Within DFT (LDA), MnGa$_{4}$ (Im-3m) is found to have an E$_{form}$ of -0.19 eV per atom.
BaCoF$_{4}$ (Cmc2$_{1}$) was studied in revPBE, where its E$_{form}$ equals -2.72 eV per atom.
Within HSEsol, fluorite CaF$_{2}$ is found to have a high-frequency relative permittivity of 2.15. Measurements on CaF2 (Fm-3m) find an electronic permittivity of 2.04.
Within BLYP, Er (P6$_{3}$/mmc) (remark: 4f moments left out) is found to have a net magnetic moment μ of 0.00 μB per atom. Measurements on it find a saturation moment per atom of 9.1 μB.